Within EV93, NaLiZnTe2 (I-4m2) is found to have an average ε∞ of 6.422 and a long-wavelength index of refraction (isotropic average) of 2.534.
MgPb2I6 (C2/m) was studied in PET-OMat-S (machine-learned potential) (remark: doubtful: it includes the strain energy of another functional's geometry), where its enthalpy of formation equals -0.91 eV atom⁻¹.
Sn2AgPd3Sb6 (R-3, no. 148) was studied in PBEsol, where its volume equals 23.1 Å³ per atom.
Ti2CuAl (P21/m) (-2.4% uniaxial strain along [100]) was studied in vdW-DF, where its mean density of states in a window of roughly ±0.2 eV centred on EF equals 0.758 states/eV per atom.
Within WC, TiHf3O8 (R-3m, no. 166) (external pressure of 16 GPa) is found to have a calculated smallest direct gap of 2.187 eV.
Within PBEsol, ZnBaO2 (P3121, no. 152) (-2.4% isotropic strain within the (10-10) plane) is found to have an electron band mass of 0.37 m0.
In4AuPdLa12 (P-62m, no. 189) (-1.5% isotropic strain within the (0001) plane) was studied in PBEsol, where its volume equals 29.9 Å³ per atom.
MnSi2 (P4/mmm) was studied in TM, where its mean density of states in a window of roughly ±0.2 eV centred on EF equals 0.597 states/eV per atom and its average vF equals 5.093 10⁵ m/s.
Within r2SCAN+D3(BJ), C2F4 (P21/c, no. 14) (external pressure of 2 GPa) is found to have a calculated energy gap of 5.67 eV.
Within r²SCAN, trirutile WNbLiO6 (remark: doubtful) is found to have an electron band mass of 0.89 m0.
HgCsN3O6 (R3, no. 146) (-1.5% isotropic strain within the (0001) plane) was studied in r²SCAN (remark: doubtful: two programs disagree under PBEsol), where its electron band mass equals 0.47 m0.
Within r²SCAN, In2Ag2Cu (P-3m1, no. 164) is found to have a volume of 19.7 Å³ per atom.
ZnBa2S3 (Pnma, no. 62) (+1.6% isotropic strain within the (001) plane) was studied in PBEsol, where its harmonic mean of the directional hole effective masses equals 0.697 m0, its total energy per atom referenced to zero strain equals 3.312 meV per atom and its ⟨σ∥⟩ (tension positive) equals 1.259 GPa.
Within LDA, AlGa3P4 (Cm, no. 8) is found to have a volume of 19.8 Å³ per atom.
Within LDA, NaNCO (R3m, no. 160) is found to have an electron band mass of 0.63 m0.
Within TM, In9Ir2Ba (P6/mmm, no. 191) is found to have a mean density of states in a window of roughly ±0.4 eV centred on EF of 0.247 states/eV per atom.
Within PBEsol, GaRhV6 (Pm-3, no. 200) is found to have an enthalpy of formation of -0.29 eV atom⁻¹.
Within PET-OMat-S (machine-learned potential), Pt2CuAl4 (C2/m) is found to have a volume of 14.8 Å³ per atom.
Within PET-OMat-S (machine-learned potential), PtCo5MoTa (P1, no. 1) is found to have a transverse sound velocity vt of the polycrystalline aggregate of 3.047 km s⁻¹ and a Debye temperature derived from elastic moduli of 436.1 K.
Within r²SCAN, Ge5Si5C2 (Cm, no. 8) (+2.4% strain along the [010] axis, no transverse cell relaxation) is found to have a mean nearest-neighbour (NN) spacing of 2.152 Å, a d_min(Si–first shell) of 1.977 Å and a longest Si bond length in the first coordination shell of 2.485 Å.
Within vdW-DF-cx, Pt4RhV3 (Amm2, no. 38) (external pressure of 4 GPa) is found to have a mean density of states in a window of roughly ±0.2 eV centred on EF of 1.018 states/eV per atom.
ZnHgMg2S4 (Cm, no. 8) (+3% isotropic strain within the (010) plane) was studied in WC, where its calculated energy gap equals 0.99 eV.
Within TM, SnHf3S5Se3 (P3m1, no. 156) (remark: doubtful: it includes the strain energy of another functional's geometry) is found to have an enthalpy of formation of -1.32 eV atom⁻¹.
InNiY2 (P21/m, no. 11) was studied in r²SCAN, where its enthalpy of formation equals -0.47 eV atom⁻¹.
Within MACE-MPA-0 (machine-learned potential), Fe4Cu3Pt2 (Imm2) is found to have an enthalpy of formation of -0.04 eV atom⁻¹.
Within PBEsol+DMFT, RuCoNi2Si8 (R-3m) (at 12 GPa) is found to have a calculated energy gap of 0.00 eV.
Within r2SCAN+rVV10, SnMoHf2Te6S2 (P2/m, no. 10) is found to have a mean density of states in a window of roughly ±0.4 eV centred on EF of 0.344 states/eV per atom, a spin polarization P close to the Fermi level of 24.03 % and a largest local spin magnetic moment μ_spin of 2.091 μB.
C2H6N4Se2 (P21/c, no. 14) (+1.5% isotropic strain within the (001) plane) was studied in r²SCAN, where its electron band mass equals 2.98 m0.
Experiment gives SiC (R3m) a band gap of 2.73 eV (24R, indirect, exciton energy gap, free-exciton binding energy not added, low temperature, optical absorption and luminescence). 24R-SiC was studied in r2SCANh, where its calculated energy gap equals 2.70 eV.
AlMo3Nb3Ta (R3, no. 146) (+1.5% isotropic strain within the (11-20) plane) was studied in MS-PBEl, where its mean density of states in a window of roughly ±0.2 eV centred on EF equals 0.618 states/eV per atom.
Sr3Sc2O7 (I4/mmm) was studied in SCAN+rVV10, where its enthalpy of formation equals -3.12 eV atom⁻¹.
Zr2CaBaO6 (Amm2, no. 38) was studied in PBEsol, where its calculated energy gap equals 3.35 eV.